{"formula": "RbSr2Ca3", "sg": "P4/mmm, tetragonal", "case": "on the lattice of BaSr2Ca3", "xc": "DFT (PBEsol)", "remark": "doubtful", "Drude ħω_p (rms average over x, y and z) [eV]": 2.440, "in-plane Drude plasma frequency [eV]": 2.541, "resistivity–mean free path product in the basal plane [10⁻¹⁶ Ω m²]": 29.18}
{"formula": "LaRh2Pt3", "sg": "Cmmm, orthorhombic", "xc": "PBEsol+U", "density of electronic states g(E) within roughly 0.4 eV on either side of the Fermi level [states/eV per atom]": 0.784}
{"formula": "TaNbPd3", "sg": "Cmcm, orthorhombic", "xc": "PET-OMAD-S (machine-learned potential)", "remark": "without LO-TO splitting", "top zone-centre optical mode [cm^-1]": 220}
{"formula": "BiNbO4", "sg": "P2/c, monoclinic", "xc": "DFT-LDA", "remark": "doubtful: it includes the strain energy of another functional's geometry", "ΔHf [eV atom⁻¹]": -2.48}
{"formula": "K4Ba4AsP3", "sg": "P-43m", "xc": "r2SCAN meta-GGA", "ω_max(Γ) of the simulation cell [cm^-1]": 201.3, "ΔE_mix vs. F-43m KBaP and F-43m KBaAs [meV/atom]": 1.078}
{"formula": "BaLa2InN", "sg": "P4/mmm, tetragonal", "xc": "BLYP", "density of electronic states g(E) within roughly 0.2 eV on either side of the Fermi level [states/eV per atom]": 0.754}
{"formula": "ScKTe2", "sg": "P-421m, tetragonal", "xc": "DFT (PBEsol)", "calculated direct band gap [eV]": 0.857}
{"formula": "Cd2Al2S2Se3", "sg": "P-3m1", "xc": "r2SCAN meta-GGA", "remark": "doubtful: it includes the strain energy of another functional's geometry", "ΔHf [eV atom⁻¹]": -0.93}
{"formula": "SnGe", "sg": "Cm, monoclinic", "xc": "MACE-MPA-0 (machine-learned potential)", "volume per atom [Å3/atom]": 29.0}
{"formula": "YTi2Al4", "sg": "I4/mmm, tetragonal", "xc": "MACE-MPA-0 (machine-learned potential)", "C44 [GPa]": 57.10, "Poisson's ratio from the Hill-averaged bulk and shear moduli": 0.239, "aggregate compressional wave velocity VP [km s⁻¹]": 6.526, "aggregate shear-wave velocity VS [km s⁻¹]": 3.820, "Debye temperature from elastic constants [K]": 479.0}
{"formula": "RbK2LaI6", "sg": "R3, rhombohedral", "xc": "HSE06 hybrid DFT", "calculated direct band gap [eV]": 4.774}
{"formula": "BaCaAg2Zn2", "sg": "P-3m1, trigonal", "xc": "DFT-LDA", "ΔHf [eV atom⁻¹]": -0.26}
{"formula": "beta-BeO", "xc": "DD-RSH-CAM", "calculated band gap Eg [eV]": 11.33, "expt.": "BeO (P63mc): band gap = 10.6 eV"}
{"formula": "Ta5Rh", "sg": "C2/m, monoclinic", "xc": "HSE06 hybrid DFT", "volume per atom [Å3/atom]": 17.2}
{"formula": "Pb4Cd2S3Se3", "sg": "C2/m", "case": "+1.5% uniaxial strain along [010]", "xc": "GW (G0W0 from r2SCAN)", "calculated band gap Eg [eV]": 0.99}
{"formula": "K2SF4Cl2", "sg": "I4/m, tetragonal", "xc": "r2SCAN meta-GGA", "calculated direct band gap [eV]": 2.150}